{"compound": "In₂AlGaS₆", "space_group": "R3", "method": "r2SCAN+D4", "electron effective mass m* [m_e]": 0.14}